Simulation summary

gas-phase reaction SiH₃CH₃ + HCl → SiH₃Cl + CH₄ by transition-state theory with Eckart tunneling on CCSD(T)//ωB97X-D3(BJ) (remark: the same calculation in ωB97M-V missed its lab check on rates) → log10 of the rate constant in cm³ molecule⁻¹ s⁻¹ (100 °C, high-pressure limit) -38.2, log10 of the rate constant in cm³ molecule⁻¹ s⁻¹ (200 °C, high-pressure limit) -32.8, log10 of the rate constant in cm³ molecule⁻¹ s⁻¹ (300 °C, high-pressure limit) -29.2, log10 of the rate constant in cm³ molecule⁻¹ s⁻¹ (400 °C, high-pressure limit) -26.7
gas-phase reaction Si2H6 → 2 SiH3 by optB88-vdW//PBE0-D3(BJ) (remark: not checked against measurements) → reaction enthalpy at 298 K 300.2 kJ/mol
the reaction Ir(cyclo[C(CHCH3)CHCHCHCH])(cod)* → Ir(cod)* + cyclo[C(CHCH3)CHCHCHCH]* on Ir(211), cod: 1,5-cyclooctadiene by r2SCAN+rVV10//rev-vdW-DF2 (remark: this method puts whole depositions too far uphill) → reaction energy (each species adsorbed separately) -1.38 eV
aqueous cleavage of the Si-O bond of SiH(OSiH3)2-OSiH3 (a cluster model of hydrogen silsesquioxane) by water (helped by H3PO4), 3 further explicit waters, etchant at 1 mol/L, associative path by ωB97M-V/C-PCM//B3LYP-D4 (remark: this method missed its lab check; the change with temperature is unreliable) → log10 of the Eyring rate per bond in s⁻¹ (80 °C, 1 mol/L of etchant) -0.8, log10 of the Eyring rate per bond in s⁻¹ (160 °C, 1 mol/L of etchant) -0.3
gaseous Ru(CO)(PF3)⁺, doublet, cation of: carbonyl(trifluorophosphine)ruthenium by ωB97X-D3(BJ) → Hirshfeld charge on the Ru atom 0.60 e, Hirshfeld charge on the carbonyl ligand 0.10 e, Hirshfeld charge on the trifluorophosphine ligand 0.31 e, Hirshfeld spin population on the Ru atom 0.98, Hirshfeld spin population on the carbonyl ligand 0.00, Hirshfeld spin population on the trifluorophosphine ligand 0.01
(3-aminopropyl)triethoxysilane adsorbed on β-Si3N4(0001) with 6.0 F and 6.0 NH per nm², coverage 0.67 per nm², intact by r2SCAN+rVV10 (remark: not checked against measurements) → adsorption energy (negative if bound) -0.97 eV
isolated system of one neutral oxygen atom and one neutral tungsten atom, lowest electronic state found, relative to the separate atoms by scalar-relativistic MP2 (remark: not checked against measurements) → interaction energy (0.6 Å apart) 468.0 eV, interaction energy (0.7 Å apart) 257.4 eV
non-crystalline InGaZnO₄, H atom (neighbours Zn at 1.70 Å (which has 3 O), Zn at 1.73 Å (3 O); nearest O at 2.63 and 2.65 Å) with the most spin in its sphere at interstitial H (charge 0; as H on metal; nearest metals Zn at 1.7 Å, Zn at 1.7 Å, Ga at 3.1 Å, Ga at 3.2 Å and Zn at 3.4 Å) by LAK on r2SCAN geometries (remark: a learned potential made the glass; the structure isn't a minimum in HSE06; this form is never the stable one in HSE06) → isotropic ¹H hyperfine coupling 378 MHz, principal ¹H hyperfine value (smallest in size) 376 MHz, principal ¹H hyperfine value (middle in size) 378 MHz, principal ¹H hyperfine value (largest in size) 379 MHz
reaction of adsorbed TiI₄ with adsorbed AlCl₂ to give adsorbed AlCl₂I and adsorbed TiI₃ on Al-terminated γ-TiAl(110) by rev-vdW-DF2 (remark: this method missed its lab check; an adsorbed state has a lower form, perhaps behind a barrier; DFT didn't follow the whole path) → activation barrier from the separately adsorbed reactants 0.07 eV
gaseous cyclo[C(CH3)(SiCl3)CHCHCHCH], 10 Pa in 100 Pa of N2 by unimolecular rate theory on ωB97M(2)//PBE0-D3(BJ) (remark: the same calculation in ωB97M-V missed its lab check on main-group rates; faster routes may be missing) → log10 of an upper bound on the total one-step unimolecular decomposition rate in s⁻¹ (100 °C) -22.7, log10 of an upper bound on the total one-step unimolecular decomposition rate in s⁻¹ (200 °C) -13.6, log10 of an upper bound on the total one-step unimolecular decomposition rate in s⁻¹ (300 °C) -7.6, log10 of an upper bound on the total one-step unimolecular decomposition rate in s⁻¹ (400 °C) -3.5, temperature at which an upper bound on the total one-step unimolecular decomposition rate reaches 0.01 s⁻¹ 445 °C
single Cu adatom at an A step (with a square microfacet) of Ru(0001) by r2SCAN+rVV10 (remark: this method missed its lab check on barriers; the slab's magnetism may be an artefact) → hopping barrier on the upper terrace 0.125 eV, hopping barrier along the step's foot 0.538 eV, barrier for descending the step by a hop, from its upper edge 0.458 eV, Ehrlich-Schwoebel barrier by a hop (descent saddle less terrace saddle) 0.422 eV
the gas-phase dissociative electron attachment e⁻ + SnClI3 → SnClI2⁻ + I by r2SCAN-D4//ωB97X-D3(BJ) (remark: not checked against measurements) → thermochemical threshold energy at 0 K -1.62 eV